Calculated properties

Compound, Space group, System, Theory, Remark, Result
rhombohedral Mg1 N2 V1, R-3m, "AFM, alternating (11-20) planes", hybrid DFT (HSE06), "doubtful: the cells may be in different spin or electronic states, so their differences needn't come from the stated change", largest spin moment on one atom 0.808 μB
cubic Co1 Cu1 Ir1 Ti1, F-43m, -, vdW-DF-cx, -, formation energy -0.31 eV/atom
cubic Al1 Co2 Si1, Fm-3m, FM, OFR2, -, volume 10.7 Å³/atom
orthorhombic Au3 Ni5, Cmmm, -, hybrid DFT (HSE06), doubtful: the cell isn't fully relaxed, net magnetic moment 0.62 μB/atom
tetragonal Cu1 Mn7 N2, P4/mmm, -, DFT (PBEsol), doubtful: the cell isn't fully relaxed, net magnetic moment 0.40 μB/atom
hexagonal Na1 Nb1 S2, P-6m2, "biaxial ε_∥ = -3%, (0001) plane", r²SCAN+D3(BJ), -, "energy relative to the unstrained cell 22.74 meV/atom; mean in-plane stress, positive in tension -7.195 GPa"
hexagonal As1 Sb1 Y2, P-6m2, -, PET-MAD-S 1.6 (machine-learned potential), -, transverse speed of sound in a polycrystal 2.853 km/s; elastic Debye temperature 310.7 K
tetragonal Cd2 Ge1 P4 Si1, I-4, -, DFT (r2SCAN), -, hole mass (harmonic mean over directions) 0.270 m_e